Calculated properties

SnSi$_2$ [I4$_1$/amd, tetragonal] by PBEsol (remark: doubtful) => elastic constant C44 53.46 GPa, Poisson's ratio (Hill average) 0.256, Vickers hardness (empirical estimate) 6.192 GPa, longitudinal speed of sound in a polycrystal 5.613 km/s, transverse speed of sound in a polycrystal 3.215 km/s, elastic Debye temperature 366.6 K
Nb$_2$TiTaC$_2$ [P3m1, trigonal], m/n superlattice, m = 1, n = 1 by PET-OMat-S (machine-learned potential) => elastic constant C44 53.06 GPa, Poisson's ratio (Hill average) 0.320, longitudinal speed of sound in a polycrystal 5.873 km/s, transverse speed of sound in a polycrystal 3.024 km/s, elastic Debye temperature 418.9 K
SnTiSe$_4$ [P3m1, trigonal] by SevenNet-l3i5+D3(BJ) (machine-learned potential) => elastic constant C44 6.70 GPa, highest zone-centre vibration of the computed cell 275.5 cm⁻¹, Poisson's ratio (Hill average) 0.302
ZnHgSeS [R3m, rhombohedral], m/n superlattice, m = 1, n = 1 by MACE-MPA-0 (machine-learned potential) => elastic constant C44 15.21 GPa, highest zone-centre vibration of the computed cell 247.2 cm⁻¹, Poisson's ratio (Hill average) 0.340, longitudinal speed of sound in a polycrystal 3.410 km/s, transverse speed of sound in a polycrystal 1.679 km/s, elastic Debye temperature 191.6 K
CdI2-type hafnium(IV) selenide by PET-OMAD-S+D3(BJ) (machine-learned potential) => elastic constant C44 25.54 GPa, Poisson's ratio (Hill average) 0.199
WSiC$_2$ [P6$_3$mc, hexagonal] by PET-OMat-S (machine-learned potential) => elastic constant C44 67.68 GPa
TiHfCO [R3m, rhombohedral] by SevenNet-0 (machine-learned potential) => elastic constant C44 48.95 GPa, Poisson's ratio (Hill average) 0.353, longitudinal speed of sound in a polycrystal 5.109 km/s, transverse speed of sound in a polycrystal 2.432 km/s, elastic Debye temperature 363.6 K
WZrN$_2$ [P$\bar{3}$m1, trigonal] by SevenNet-0 (machine-learned potential) => elastic constant C44 62.85 GPa, highest zone-centre vibration of the computed cell 609.7 cm⁻¹, Poisson's ratio (Hill average) 0.386, longitudinal speed of sound in a polycrystal 6.570 km/s, transverse speed of sound in a polycrystal 2.827 km/s, elastic Debye temperature 428.3 K
AlHf$_2$AsTe$_2$ [P$\bar{4}$m2, tetragonal] by PET-OMat-S (machine-learned potential) => elastic constant C44 42.95 GPa, highest zone-centre vibration of the computed cell 292.6 cm⁻¹, Poisson's ratio (Hill average) 0.181, longitudinal speed of sound in a polycrystal 3.385 km/s, transverse speed of sound in a polycrystal 2.112 km/s, elastic Debye temperature 244.8 K
NiCo$_2$Fe [P3m1, trigonal] by MEAM (force field) => elastic constant C44 69.98 GPa, Poisson's ratio (Hill average) 0.321, longitudinal speed of sound in a polycrystal 5.975 km/s, transverse speed of sound in a polycrystal 3.067 km/s, elastic Debye temperature 456.8 K
Ni2SeS [R3m], 1 + 1 superlattice by PET-OMat-S (machine-learned potential) => elastic constant C44 44.84 GPa, Poisson's ratio (Hill average) 0.306, longitudinal speed of sound in a polycrystal 5.250 km/s, transverse speed of sound in a polycrystal 2.775 km/s, elastic Debye temperature 375.3 K
Mo$_2$Hf$_2$CN$_3$ [P3m1, trigonal] by MACE-MPA-0 (machine-learned potential) => elastic constant C44 87.88 GPa, highest zone-centre vibration of the computed cell 514.7 cm⁻¹, Poisson's ratio (Hill average) 0.315, longitudinal speed of sound in a polycrystal 6.107 km/s, transverse speed of sound in a polycrystal 3.176 km/s, elastic Debye temperature 471.1 K
InCuNi [P3m1, trigonal] by PET-OMat-S (machine-learned potential) => elastic constant C44 43.19 GPa, highest zone-centre vibration of the computed cell 228.5 cm⁻¹
CoNiGe4 [P4/mmm] by PET-OMat-S (machine-learned potential) => elastic constant C44 32.18 GPa, highest zone-centre vibration of the computed cell 244.9 cm⁻¹
ZnAgMn$_6$CN [P4/mmm, tetragonal], m/n superlattice, m = 2, n = 2 by PET-OMat-S (machine-learned potential) => elastic constant C44 55.63 GPa
Pb$_4$GeCSn$_2$ [P$\bar{4}$m2, tetragonal], m/n superlattice, m = 1, n = 1 by PET-OMAD-S (machine-learned potential) => elastic constant C44 17.81 GPa, Poisson's ratio (Hill average) 0.375, longitudinal speed of sound in a polycrystal 2.733 km/s, transverse speed of sound in a polycrystal 1.224 km/s, elastic Debye temperature 131.0 K
ZnPdHf$_2$ [P4/mmm, tetragonal] by MACE-MPA-0 (machine-learned potential) => elastic constant C44 63.22 GPa, highest zone-centre vibration of the computed cell 149.5 cm⁻¹
Ti$_2$Hf$_2$CN [I$\bar{4}$m2, tetragonal], m/n superlattice, m = 1, n = 1 by PET-OMAD-S (machine-learned potential) => elastic constant C44 89.24 GPa, highest zone-centre vibration of the computed cell 725.5 cm⁻¹
PbSiSn2 [R3m] by PET-OMAD-S (machine-learned potential) => elastic constant C44 12.16 GPa, highest zone-centre vibration of the computed cell 303.0 cm⁻¹
LiNaIn$_2$O$_2$ [P4/mmm, tetragonal], m/n superlattice, m = 1, n = 1 by MACE-MPA-0 (machine-learned potential) => elastic constant C44 26.47 GPa
SnPbSSe [R3m, rhombohedral] by PET-OMat-S (machine-learned potential) => elastic constant C44 13.92 GPa, highest zone-centre vibration of the computed cell 179.1 cm⁻¹
Ga$_4$InAlP$_6$ [P3m1, trigonal], m/n superlattice, m = 1, n = 1 by MACE-MPA-0 (machine-learned potential) => elastic constant C44 34.92 GPa
Sn$_2$BiLiO$_6$ [R3, rhombohedral] by MACE-MPA-0 (machine-learned potential) => elastic constant C44 52.00 GPa, highest zone-centre vibration of the computed cell 648.8 cm⁻¹, Poisson's ratio (Hill average) 0.283, longitudinal speed of sound in a polycrystal 5.005 km/s, transverse speed of sound in a polycrystal 2.754 km/s, elastic Debye temperature 389.0 K
GeSi$_2$ [I4$_1$/amd, tetragonal] by PBE => elastic constant C44 68.81 GPa, Poisson's ratio (Hill average) 0.208, Vickers hardness (empirical estimate) 8.705 GPa, longitudinal speed of sound in a polycrystal 6.875 km/s, transverse speed of sound in a polycrystal 4.173 km/s, elastic Debye temperature 493.4 K